Calculated properties

According to r²SCANh, the point defect V_Ti^× in hafnium zirconium titanium oxide (HfZr2TiO8) (I-4, tetragonal) (calculated in a cell of 48 atoms) has a theoretical largest gap near EF of 2.022 eV, a theoretical electronic gap between occupied and empty levels of 1.801 eV, a net μ_spin per cell of 4 μB and a largest atomic spin magnetic moment of 0.789 μB.
At the DFT (r2SCAN) level, AlB3Sb2As2 (Pm, monoclinic) shows a mean atomic volume of 18.5 Å³ per atom.
At the RPBE level, the (010) facet of PdPtGeSi (P2_1/m, monoclinic) (7.2 Å thin film) shows a workfunction of 4.47 eV.
According to r²SCAN+rVV10, the (110) facet of C1b PtMnSb (11.0 Å thin film) has a net magnetization of 1.40 Bohr magnetons per atom.